Relaxed structures from a DFT study of the reaction O-H* + O-La(OH)2* → (O)2La(OH)* + H2O (condensation; following O-H* + LaCp3 → O-La(C5H5)2* + CpH and then O-La(C5H5)2* + H2O → O-La(C5H5)(OH)* + CpH and then O-La(C5H5)(OH)* + H2O → O-La(OH)2* + CpH; the grafted La is bonded to one O and two OH of the surface) on hydroxylated α-Al2O3(0001), with 15.3 bridging OH per nm²

They can include metastable forms, forms that only their symmetry keeps from distorting, and reference structures, such as a clean host or a free molecule. Many lattices were held, and may come from another functional. Learned potentials proposed many of the starting structures, and made any amorphous part.

A slab (49 Al, 10 C, 30 H, 1 La and 84 O atoms), relaxed in r2SCAN+rVV10 with the first 35 atoms held:
174
Lattice="12.5758 0 0 -6.2879 10.891 0 0 0 25" pbc="T T F"
Al 0.001 0 6
Al 8.085 1.556 6
Al 3.594 3.112 6
Al -0.897 4.668 6
Al 7.187 6.224 6
Al 2.696 7.78 6
Al -1.796 9.335 6
O 11.002 0.59 6.137
O 1.299 1.069 6.137
O 3.871 1.453 6.137
O 6.511 2.146 6.137
O 9.383 2.625 6.137
O -0.621 3.009 6.137
O 2.019 3.702 6.137
O 4.892 4.181 6.137
O 7.464 4.565 6.137
O -2.472 5.258 6.137
O 0.401 5.737 6.137
O 2.972 6.121 6.137
O 5.612 6.814 6.137
O -4.091 7.293 6.137
O -1.519 7.677 6.137
O 1.121 8.369 6.137
O 3.994 8.848 6.137
O 6.565 9.233 6.137
O -3.37 9.925 6.137
O -0.498 10.404 6.137
O 2.074 10.789 6.137
Al 5.391 1.038 7.002
Al 0.899 2.594 7.002
Al 8.984 4.149 7.002
Al 4.492 5.705 7.002
Al 0.001 7.261 7.002
Al -4.491 8.817 7.002
Al 3.594 10.373 7.002
Al 2.695 0.52 7.278
Al 10.781 2.076 7.278
Al 6.289 3.631 7.278
Al 1.796 5.187 7.281
Al -2.694 6.741 7.276
Al 5.39 8.299 7.28
Al 0.9 9.855 7.278
O 4.28 0.067 8.281
O 6.789 0.557 8.278
O 9.601 0.929 8.275
O -0.212 1.622 8.276
O 2.298 2.116 8.276
O 5.107 2.487 8.278
O 7.868 3.175 8.275
O 10.38 3.669 8.269
O 0.616 4.047 8.279
O 3.375 4.737 8.284
O 5.885 5.226 8.273
O 8.698 5.6 8.269
O -1.113 6.293 8.276
O 1.399 6.786 8.279
O 4.204 7.153 8.284
O 6.969 7.848 8.275
O -3.093 8.34 8.274
O -0.28 8.713 8.279
O 2.48 9.399 8.285
O 4.993 9.894 8.278
O -4.772 10.269 8.276
Al 8.09 1.554 9.147
Al 3.594 3.11 9.147
Al 7.185 6.22 9.141
Al -1.796 9.334 9.145
Al 0.005 0.003 9.151
Al -0.905 4.666 9.158
Al 2.693 7.777 9.159
Al 5.392 1.035 9.608
Al 0.896 2.599 9.609
Al 8.983 4.146 9.603
Al 4.483 5.708 9.611
Al -0.004 7.266 9.6
Al -4.492 8.823 9.601
Al 3.601 10.372 9.607
O -0.621 3.234 10.448
O 7.462 4.787 10.444
O -2.287 5.135 10.447
O 8.292 7.186 10.441
O 8.367 0.119 10.456
O 11.193 0.482 10.463
O 1.12 0.972 10.465
O 3.873 1.677 10.463
O 6.698 2.027 10.462
O 9.195 2.514 10.454
O 2.208 3.586 10.471
O 4.705 4.078 10.465
O 0.211 5.651 10.458
O 2.958 6.339 10.489
O 5.798 6.704 10.456
O -1.524 7.907 10.456
O 1.306 8.248 10.486
O 3.818 8.737 10.465
O 6.574 9.467 10.457
O -3.182 9.82 10.457
O -0.674 10.291 10.474
Al 2.7 0.522 11.386
Al 10.781 2.083 11.38
Al 6.3 3.628 11.377
Al 1.745 5.17 11.396
Al -2.72 6.723 11.35
Al 5.418 8.309 11.385
Al 0.924 9.851 11.372
Al -0.014 0.038 11.722
Al 8.067 1.571 11.716
Al 3.585 3.134 11.707
Al -0.875 4.683 11.745
Al 7.159 6.245 11.704
Al 2.733 7.789 11.734
Al -1.821 9.346 11.705
O 6.941 0.42 12.602
H 4.843 0.595 12.633
O 9.606 1.099 12.563
O -0.419 1.563 12.617
O 2.479 2.019 12.643
H 0.307 2.213 12.635
O 5.122 2.667 12.558
O 7.668 3.091 12.613
O -2.044 3.555 12.587
H 8.43 3.697 12.643
O 0.629 4.312 12.63
O 3.165 4.683 12.606
O 6.065 5.101 12.596
H 3.913 5.313 12.629
O 8.687 5.764 12.55
O -1.392 6.225 12.557
O 4.269 7.309 12.555
O 6.783 7.774 12.606
O -2.971 8.233 12.572
H 7.551 8.373 12.629
O -0.271 8.827 12.607
O 2.287 9.319 12.61
O 5.153 9.787 12.599
O -4.758 10.462 12.567
O -2.199 10.869 12.621
H -0.783 6.963 12.656
H 3.03 9.948 12.65
O 1.645 6.711 12.754
H 0.859 7.274 12.837
H 7.339 0.167 13.44
H 2.935 1.695 13.427
H -1.65 3.287 13.424
H 6.533 4.798 13.382
H 5.524 9.505 13.44
H 9.77 1.371 13.467
H 5.299 2.903 13.47
H 8.852 6.025 13.458
H 4.427 7.501 13.481
H -2.689 7.977 13.454
H -0.176 9.235 13.473
H -4.606 10.721 13.477
H -1.954 5.019 14.445
H 4.991 4.801 14.473
La 1.563 4.803 14.662
H -0.753 7.331 15.038
H 4.018 2.362 15.167
C 4.372 4.567 15.322
C -1.275 5.176 15.265
C -0.633 6.394 15.571
C 3.818 3.312 15.654
C -0.861 4.217 16.215
H -1.196 3.187 16.272
C 3.916 5.51 16.269
H 4.186 6.56 16.301
C 0.157 6.194 16.73
C 3.03 3.481 16.82
C 0.008 4.852 17.128
C 3.107 4.833 17.202
H 0.754 6.944 17.235
H 2.498 2.699 17.348
H 0.475 4.382 17.981
H 2.625 5.282 18.057

A slab (49 Al, 5 C, 26 H, 1 La and 85 O atoms), relaxed in r2SCAN+rVV10 with the first 35 atoms held:
166
Lattice="12.5758 0 0 -6.2879 10.891 0 0 0 25" pbc="T T F"
Al 0.001 0 6
Al 8.085 1.556 6
Al 3.594 3.112 6
Al -0.897 4.668 6
Al 7.187 6.224 6
Al 2.696 7.78 6
Al -1.796 9.335 6
O 11.002 0.59 6.137
O 1.299 1.069 6.137
O 3.871 1.453 6.137
O 6.511 2.146 6.137
O 9.383 2.625 6.137
O -0.621 3.009 6.137
O 2.019 3.702 6.137
O 4.892 4.181 6.137
O 7.464 4.565 6.137
O -2.472 5.258 6.137
O 0.401 5.737 6.137
O 2.972 6.121 6.137
O 5.612 6.814 6.137
O -4.091 7.293 6.137
O -1.519 7.677 6.137
O 1.121 8.369 6.137
O 3.994 8.848 6.137
O 6.565 9.233 6.137
O -3.37 9.925 6.137
O -0.498 10.404 6.137
O 2.074 10.789 6.137
Al 5.391 1.038 7.002
Al 0.899 2.594 7.002
Al 8.984 4.149 7.002
Al 4.492 5.705 7.002
Al 0.001 7.261 7.002
Al -4.491 8.817 7.002
Al 3.594 10.373 7.002
Al 2.695 0.518 7.278
Al 10.78 2.075 7.278
Al 6.29 3.631 7.279
Al 1.796 5.187 7.276
Al -2.694 6.742 7.278
Al 5.391 8.298 7.281
Al 0.899 9.855 7.278
O 4.277 0.068 8.281
O 6.789 0.56 8.277
O 9.601 0.931 8.277
O -0.212 1.616 8.276
O 2.298 2.112 8.274
O 5.108 2.488 8.278
O 7.868 3.179 8.278
O 10.379 3.672 8.27
O 0.617 4.042 8.273
O 3.377 4.735 8.28
O 5.888 5.227 8.278
O 8.7 5.6 8.276
O -1.117 6.293 8.27
O 1.399 6.786 8.272
O 4.206 7.154 8.281
O 6.971 7.845 8.282
O -3.094 8.338 8.278
O -0.284 8.713 8.278
O 2.48 9.403 8.28
O 4.992 9.891 8.278
O -4.772 10.266 8.279
Al 8.09 1.558 9.149
Al 3.595 3.108 9.142
Al -0.902 4.669 9.143
Al 7.19 6.222 9.152
Al 2.692 7.78 9.151
Al -1.798 9.335 9.152
Al -6.284 10.885 9.151
Al 5.394 1.036 9.607
Al 0.893 2.588 9.602
Al 8.986 4.154 9.609
Al 4.487 5.709 9.607
Al -0.011 7.27 9.599
Al -4.488 8.812 9.613
Al 3.595 10.373 9.608
O -0.634 3.22 10.432
O 0.206 5.637 10.424
O 8.364 0.126 10.457
O 11.192 0.474 10.464
O 1.123 0.966 10.467
O 3.874 1.676 10.466
O 6.696 2.036 10.465
O 9.196 2.519 10.459
O 2.215 3.577 10.455
O 4.706 4.078 10.465
O 7.464 4.792 10.461
O -2.282 5.145 10.462
O 2.959 6.339 10.471
O 5.795 6.703 10.468
O 8.305 7.184 10.473
O -1.522 7.898 10.465
O 1.304 8.261 10.463
O 3.809 8.738 10.464
O 6.571 9.458 10.465
O -3.181 9.81 10.469
O -0.68 10.297 10.462
Al 1.751 5.164 11.333
Al 2.705 0.513 11.384
Al 10.78 2.071 11.385
Al 6.297 3.633 11.384
Al -2.679 6.722 11.413
Al 5.394 8.301 11.391
Al 0.91 9.863 11.38
Al -0.012 0.027 11.72
Al 8.068 1.583 11.717
Al 3.584 3.13 11.703
Al -0.878 4.652 11.711
Al 7.164 6.248 11.716
Al 2.682 7.797 11.722
Al -1.803 9.336 11.717
O 0.645 4.247 12.549
O 6.94 0.451 12.602
H 4.856 0.578 12.634
O 9.605 1.096 12.563
O -0.415 1.552 12.617
H 0.305 2.21 12.624
O 5.117 2.675 12.569
O 7.666 3.104 12.62
O -2.046 3.548 12.586
H 8.424 3.716 12.649
O 3.178 4.689 12.599
O 6.04 5.113 12.607
H 3.934 5.31 12.618
O 8.687 5.775 12.594
O -1.279 6.196 12.571
O 1.537 6.693 12.644
H 0.627 7.059 12.606
O 4.211 7.315 12.568
O 6.762 7.768 12.626
O -2.93 8.217 12.619
H 7.516 8.384 12.65
O -0.25 8.886 12.571
O 2.28 9.327 12.613
O 5.148 9.783 12.604
H 3.035 9.942 12.641
O -4.757 10.453 12.573
O -2.201 10.871 12.62
O 2.495 2.014 12.665
H 7.334 0.175 13.434
H 3.003 1.645 13.397
H 6.454 4.818 13.423
H 5.533 9.496 13.437
H 9.777 1.366 13.466
H 5.283 2.947 13.473
H -1.696 3.329 13.455
H -1.296 6.069 13.546
H 8.777 6.082 13.498
H 4.341 7.56 13.486
H -2.543 7.995 13.47
H -0.117 9.188 13.472
H -4.611 10.737 13.476
La 1.48 4.952 14.491
H 4.841 5.67 14.968
O -0.62 5.591 15.122
H 4.203 3.156 15.696
C 4.071 5.387 15.676
H -1.093 5.807 15.928
C 3.726 4.067 16.043
H 3.251 7.352 16.339
C 3.231 6.27 16.392
C 2.676 4.137 16.99
C 2.373 5.498 17.206
H 2.211 3.296 17.49
H 1.618 5.882 17.88

A slab (49 Al, 5 C, 26 H, 1 La and 85 O atoms), relaxed in r2SCAN+rVV10 with the first 35 atoms held:
166
Lattice="12.5758 0 0 -6.2879 10.891 0 0 0 25" pbc="T T F"
Al 0.001 0 6
Al 8.085 1.556 6
Al 3.594 3.112 6
Al -0.897 4.668 6
Al 7.187 6.224 6
Al 2.696 7.78 6
Al -1.796 9.335 6
O 11.002 0.59 6.137
O 1.299 1.069 6.137
O 3.871 1.453 6.137
O 6.511 2.146 6.137
O 9.383 2.625 6.137
O -0.621 3.009 6.137
O 2.019 3.702 6.137
O 4.892 4.181 6.137
O 7.464 4.565 6.137
O -2.472 5.258 6.137
O 0.401 5.737 6.137
O 2.972 6.121 6.137
O 5.612 6.814 6.137
O -4.091 7.293 6.137
O -1.519 7.677 6.137
O 1.121 8.369 6.137
O 3.994 8.848 6.137
O 6.565 9.233 6.137
O -3.37 9.925 6.137
O -0.498 10.404 6.137
O 2.074 10.789 6.137
Al 5.391 1.038 7.002
Al 0.899 2.594 7.002
Al 8.984 4.149 7.002
Al 4.492 5.705 7.002
Al 0.001 7.261 7.002
Al -4.491 8.817 7.002
Al 3.594 10.373 7.002
Al 2.695 0.519 7.277
Al 10.781 2.075 7.279
Al 6.289 3.63 7.277
Al 1.796 5.187 7.278
Al -2.693 6.741 7.278
Al 5.39 8.3 7.28
Al 0.901 9.855 7.278
O 4.282 0.063 8.28
O 6.789 0.558 8.279
O 9.6 0.933 8.275
O -0.212 1.622 8.276
O 2.298 2.113 8.268
O 5.109 2.486 8.275
O 7.865 3.179 8.282
O 10.376 3.67 8.272
O 0.614 4.047 8.275
O 3.379 4.736 8.276
O 5.888 5.227 8.277
O 8.695 5.598 8.277
O -1.115 6.291 8.276
O 1.402 6.784 8.279
O 4.206 7.153 8.283
O 6.969 7.848 8.277
O -3.091 8.337 8.275
O -0.28 8.711 8.28
O 2.48 9.402 8.283
O 4.994 9.896 8.278
O -4.77 10.268 8.275
Al 3.593 3.107 9.13
Al 7.184 6.227 9.143
Al -1.796 9.331 9.148
Al 0.008 0.003 9.156
Al 8.09 1.555 9.152
Al -0.906 4.665 9.154
Al 2.696 7.783 9.162
Al 5.392 1.026 9.609
Al 0.893 2.59 9.607
Al 8.976 4.15 9.609
Al 4.49 5.707 9.602
Al 0.001 7.268 9.598
Al -4.488 8.826 9.604
Al 3.603 10.378 9.61
O 3.866 1.659 10.448
O -0.626 3.236 10.445
O 2.211 3.591 10.438
O 8.298 7.181 10.442
O 8.369 0.126 10.457
O 11.193 0.491 10.461
O 1.123 0.967 10.464
O 6.69 2.027 10.469
O 9.187 2.524 10.465
O 4.704 4.071 10.459
O 7.447 4.792 10.468
O -2.288 5.138 10.459
O 0.206 5.652 10.454
O 2.974 6.329 10.484
O 5.793 6.709 10.467
O -1.517 7.894 10.464
O 1.315 8.24 10.481
O 3.818 8.74 10.459
O 6.579 9.473 10.455
O -3.176 9.811 10.462
O -0.665 10.282 10.472
Al 1.759 5.17 11.349
Al 2.703 0.505 11.423
Al 10.779 2.087 11.385
Al 6.28 3.623 11.383
Al -2.714 6.718 11.365
Al 5.419 8.344 11.392
Al 0.939 9.844 11.369
Al -0.006 0.05 11.732
Al 8.056 1.584 11.725
Al 3.564 3.074 11.673
Al -0.877 4.683 11.741
Al 7.165 6.261 11.699
Al 2.766 7.773 11.746
Al -1.806 9.338 11.705
O 5.103 2.677 12.549
O 6.948 0.415 12.609
O 9.597 1.123 12.571
O -0.414 1.577 12.615
O 2.449 1.999 12.585
H 0.328 2.209 12.611
O 7.637 3.119 12.618
O -2.036 3.566 12.603
H 8.395 3.731 12.646
O 0.646 4.295 12.588
O 3.206 4.64 12.585
H 4.065 5.093 12.558
O 5.97 5.173 12.615
O 8.671 5.752 12.56
O -1.392 6.202 12.612
O 4.293 7.452 12.632
O 6.798 7.788 12.593
O -2.959 8.22 12.571
H 7.554 8.399 12.631
O -0.258 8.808 12.606
O 2.291 9.31 12.599
O 5.135 9.825 12.571
O -4.763 10.446 12.582
O -2.195 10.842 12.624
H 4.825 0.589 12.668
O 1.667 6.676 12.719
H -0.794 6.953 12.696
H 3.049 9.919 12.652
H 0.876 7.232 12.804
H 4.738 6.648 12.911
H 7.368 0.147 13.432
H -1.635 3.285 13.432
H 6.344 4.857 13.446
H 5.37 9.472 13.432
H 9.771 1.381 13.477
H 2.698 1.971 13.534
H 5.153 2.809 13.498
H 8.849 6.017 13.463
H -2.684 7.986 13.46
H -0.161 9.222 13.469
H -4.6 10.748 13.478
La 1.657 4.691 14.538
H -1.754 5.036 14.855
O 2.928 2.882 15.098
H -0.429 7.275 15.469
C -0.967 5.116 15.593
H 3.104 2.372 15.892
C -0.258 6.297 15.904
H -0.777 3.041 16.391
C -0.442 4.072 16.389
C 0.698 5.984 16.901
C 0.583 4.61 17.2
H 1.379 6.683 17.372
H 1.174 4.065 17.926

A slab (49 Al, 5 C, 26 H, 1 La and 85 O atoms), relaxed in r2SCAN+rVV10 with the first 35 atoms held:
166
Lattice="12.5758 0 0 -6.2879 10.891 0 0 0 25" pbc="T T F"
Al 0.001 0 6
Al 8.085 1.556 6
Al 3.594 3.112 6
Al -0.897 4.668 6
Al 7.187 6.224 6
Al 2.696 7.78 6
Al -1.796 9.335 6
O 11.002 0.59 6.137
O 1.299 1.069 6.137
O 3.871 1.453 6.137
O 6.511 2.146 6.137
O 9.383 2.625 6.137
O -0.621 3.009 6.137
O 2.019 3.702 6.137
O 4.892 4.181 6.137
O 7.464 4.565 6.137
O -2.472 5.258 6.137
O 0.401 5.737 6.137
O 2.972 6.121 6.137
O 5.612 6.814 6.137
O -4.091 7.293 6.137
O -1.519 7.677 6.137
O 1.121 8.369 6.137
O 3.994 8.848 6.137
O 6.565 9.233 6.137
O -3.37 9.925 6.137
O -0.498 10.404 6.137
O 2.074 10.789 6.137
Al 5.391 1.038 7.002
Al 0.899 2.594 7.002
Al 8.984 4.149 7.002
Al 4.492 5.705 7.002
Al 0.001 7.261 7.002
Al -4.491 8.817 7.002
Al 3.594 10.373 7.002
Al 2.694 0.52 7.278
Al 10.78 2.076 7.279
Al 6.29 3.631 7.279
Al 1.796 5.187 7.277
Al -2.695 6.74 7.276
Al 5.391 8.298 7.28
Al 0.901 9.856 7.278
O 4.28 0.067 8.283
O 6.79 0.557 8.281
O 9.601 0.931 8.277
O -0.212 1.62 8.274
O 2.3 2.113 8.271
O 5.108 2.485 8.28
O 7.867 3.176 8.279
O 10.376 3.671 8.268
O 0.617 4.047 8.276
O 3.378 4.736 8.28
O 5.887 5.226 8.276
O 8.697 5.6 8.273
O -1.117 6.295 8.27
O 1.401 6.789 8.274
O 4.207 7.153 8.282
O 6.97 7.846 8.278
O -3.093 8.338 8.277
O -0.283 8.714 8.282
O 2.48 9.402 8.284
O 4.993 9.893 8.278
O -4.772 10.267 8.277
Al 3.593 3.108 9.141
Al -0.906 4.667 9.149
Al -1.799 9.334 9.147
Al 0.004 0.003 9.151
Al 8.094 1.556 9.153
Al 7.187 6.22 9.15
Al 2.697 7.78 9.153
Al 5.395 1.034 9.609
Al 0.888 2.597 9.608
Al 8.982 4.147 9.61
Al 4.491 5.704 9.608
Al -0.008 7.271 9.592
Al -4.494 8.817 9.604
Al 3.605 10.376 9.61
O -0.639 3.231 10.43
O 2.221 3.579 10.449
O -2.286 5.145 10.45
O 0.2 5.66 10.434
O 8.371 0.121 10.461
O 11.193 0.482 10.464
O 1.125 0.972 10.462
O 3.875 1.671 10.47
O 6.698 2.026 10.47
O 9.196 2.52 10.468
O 4.711 4.074 10.463
O 7.457 4.787 10.454
O 2.963 6.337 10.474
O 5.796 6.701 10.465
O 8.291 7.182 10.454
O -1.523 7.898 10.468
O 1.307 8.25 10.48
O 3.818 8.735 10.463
O 6.574 9.464 10.46
O -3.181 9.816 10.461
O -0.674 10.288 10.476
Al 1.753 5.173 11.337
Al 2.698 0.518 11.384
Al 10.786 2.091 11.417
Al 6.301 3.627 11.385
Al -2.72 6.717 11.37
Al 5.414 8.306 11.391
Al 0.928 9.852 11.368
Al -0.016 0.033 11.717
Al 8.071 1.573 11.724
Al 3.589 3.13 11.699
Al -0.895 4.676 11.725
Al 7.153 6.24 11.724
Al 2.729 7.784 11.728
Al -1.819 9.342 11.707
O 0.649 4.269 12.495
O 8.691 5.755 12.543
O 6.944 0.414 12.606
H 4.855 0.585 12.63
O 9.602 1.106 12.584
O -0.419 1.542 12.608
O 5.121 2.663 12.568
O 7.665 3.093 12.623
O -2.015 3.564 12.623
H 8.434 3.692 12.646
O 3.175 4.672 12.6
O 6.04 5.103 12.614
H 3.924 5.299 12.649
O -1.379 6.199 12.627
O 4.257 7.309 12.559
O 6.777 7.771 12.618
O -2.965 8.226 12.574
H 7.544 8.37 12.641
O -0.269 8.82 12.605
O 2.284 9.311 12.611
O 5.149 9.783 12.595
O -4.757 10.466 12.572
O -2.195 10.868 12.623
O 2.5 2.025 12.682
H 0.282 2.213 12.667
O 1.617 6.694 12.714
H -0.793 6.964 12.662
H 0.834 7.266 12.748
H 3.031 9.937 12.658
H 7.366 0.156 13.431
H 3.02 1.648 13.402
H 6.458 4.812 13.43
H 5.514 9.513 13.442
H 9.786 1.432 13.468
H 5.279 2.944 13.471
H -1.619 3.443 13.511
H 8.936 5.883 13.459
H 4.388 7.52 13.485
H -2.703 7.974 13.462
H -0.164 9.225 13.47
H -4.64 10.779 13.47
La 1.443 4.665 14.513
H 4.771 5.531 14.993
O -0.521 3.805 15.169
H 4.242 2.989 15.72
C 4.014 5.213 15.7
H -0.961 3.484 15.959
C 3.72 3.877 16.061
C 3.138 6.057 16.416
H 3.122 7.141 16.372
C 2.672 3.901 17.013
C 2.311 5.246 17.228
H 2.233 3.039 17.499
H 1.545 5.596 17.908

A slab (49 Al, 5 C, 26 H, 1 La and 85 O atoms), relaxed in r2SCAN+rVV10 with the first 35 atoms held:
166
Lattice="12.5758 0 0 -6.2879 10.891 0 0 0 25" pbc="T T F"
Al 0.001 0 6
Al 8.085 1.556 6
Al 3.594 3.112 6
Al -0.897 4.668 6
Al 7.187 6.224 6
Al 2.696 7.78 6
Al -1.796 9.335 6
O 11.002 0.59 6.137
O 1.299 1.069 6.137
O 3.871 1.453 6.137
O 6.511 2.146 6.137
O 9.383 2.625 6.137
O -0.621 3.009 6.137
O 2.019 3.702 6.137
O 4.892 4.181 6.137
O 7.464 4.565 6.137
O -2.472 5.258 6.137
O 0.401 5.737 6.137
O 2.972 6.121 6.137
O 5.612 6.814 6.137
O -4.091 7.293 6.137
O -1.519 7.677 6.137
O 1.121 8.369 6.137
O 3.994 8.848 6.137
O 6.565 9.233 6.137
O -3.37 9.925 6.137
O -0.498 10.404 6.137
O 2.074 10.788 6.137
Al 5.39 1.038 7.002
Al 0.899 2.594 7.002
Al 8.984 4.149 7.002
Al 4.492 5.705 7.002
Al 0.001 7.261 7.002
Al -4.49 8.817 7.002
Al 3.594 10.373 7.002
Al 2.695 0.519 7.278
Al 10.781 2.075 7.279
Al 6.29 3.631 7.277
Al 1.796 5.186 7.278
Al -2.694 6.741 7.278
Al 5.392 8.299 7.28
Al 0.9 9.855 7.278
O 4.28 0.065 8.281
O 6.789 0.557 8.279
O 9.6 0.931 8.276
O -0.213 1.622 8.276
O 2.297 2.115 8.271
O 5.109 2.486 8.275
O 7.867 3.176 8.279
O 10.377 3.67 8.272
O 0.614 4.049 8.276
O 3.379 4.737 8.277
O 5.888 5.227 8.275
O 8.698 5.598 8.276
O -1.115 6.292 8.277
O 1.4 6.785 8.279
O 4.207 7.153 8.281
O 6.97 7.847 8.278
O -3.092 8.338 8.278
O -0.282 8.712 8.282
O 2.48 9.4 8.283
O 4.994 9.895 8.278
O -4.771 10.267 8.275
Al 3.596 3.108 9.137
Al 7.187 6.222 9.15
Al 0.009 0.004 9.152
Al 8.088 1.555 9.15
Al -0.906 4.665 9.155
Al 2.697 7.779 9.152
Al -1.799 9.335 9.15
Al 5.39 1.032 9.611
Al 0.897 2.595 9.609
Al 8.978 4.148 9.609
Al 4.491 5.702 9.604
Al -0.007 7.27 9.598
Al -4.489 8.822 9.607
Al 3.602 10.376 9.606
O -0.623 3.236 10.446
O 2.213 3.6 10.443
O 8.369 0.12 10.457
O 11.192 0.482 10.463
O 1.119 0.967 10.461
O 3.867 1.669 10.452
O 6.696 2.025 10.469
O 9.194 2.517 10.461
O 4.71 4.07 10.457
O 7.455 4.785 10.46
O -2.287 5.137 10.459
O 0.204 5.657 10.457
O 2.968 6.341 10.477
O 5.795 6.702 10.463
O 8.29 7.182 10.452
O -1.523 7.898 10.467
O 1.309 8.25 10.481
O 3.82 8.74 10.46
O 6.575 9.465 10.461
O -3.182 9.818 10.463
O -0.672 10.287 10.473
Al 2.701 0.522 11.422
Al 10.783 2.084 11.38
Al 6.292 3.621 11.397
Al 1.756 5.176 11.354
Al -2.723 6.72 11.368
Al 5.419 8.31 11.382
Al 0.923 9.851 11.371
Al -0.013 0.037 11.72
Al 8.066 1.574 11.72
Al 3.583 3.108 11.685
Al -0.883 4.686 11.742
Al 7.149 6.237 11.72
Al 2.734 7.793 11.721
Al -1.819 9.345 11.708
O 6.948 0.415 12.606
O 9.608 1.102 12.565
O -0.415 1.564 12.613
O 2.451 2.026 12.581
H 0.336 2.186 12.609
O 5.11 2.654 12.553
O 7.662 3.092 12.624
O -2.034 3.557 12.605
H 8.416 3.708 12.648
O 0.637 4.302 12.592
O 3.215 4.681 12.584
O 6.023 5.106 12.605
H 3.984 5.288 12.579
O 8.679 5.752 12.556
O -1.4 6.202 12.615
O 4.264 7.321 12.562
O 6.779 7.772 12.616
O -2.97 8.225 12.573
H 7.546 8.372 12.637
O -0.268 8.818 12.608
O 2.289 9.315 12.611
O 5.153 9.786 12.603
H 3.031 9.946 12.648
O -4.769 10.46 12.588
O -2.204 10.852 12.625
H 4.807 0.609 12.672
O 1.657 6.693 12.717
H -0.8 6.951 12.698
H 0.859 7.235 12.812
H 7.361 0.155 13.436
H -1.619 3.271 13.425
H 6.405 4.811 13.437
H 5.558 9.511 13.43
H 9.773 1.379 13.468
H 2.679 1.981 13.536
H 5.175 2.843 13.492
H 8.876 5.987 13.464
H 4.409 7.605 13.465
H -2.701 7.991 13.465
H -0.173 9.238 13.469
H -4.607 10.788 13.475
La 1.662 4.686 14.528
H -1.747 4.927 14.985
O 2.823 2.828 15.133
H -0.51 7.287 15.161
C -0.926 5.155 15.653
C -0.27 6.403 15.739
H 3.04 2.3 15.904
C -0.313 4.277 16.577
C 0.747 6.296 16.716
H -0.591 3.245 16.758
H 1.409 7.093 17.034
C 0.718 4.982 17.235
H 1.369 4.586 18.003
